First-principles data

crystal & symmetry & theory & net magnetic moment [μB/atom] \\
\hline
iron(II) ultraphosphate & No. 2 & r2SCAN+U & 0.00 \\
FeNi2Rh9 & P4/mmm & r²SCAN & 0.78 \\
Ti3Co2Si3 & Cmcm & r²SCAN & 0.00 \\
Ca3O2(AsO4) & No. 36 & r²SCAN & 0.00 \\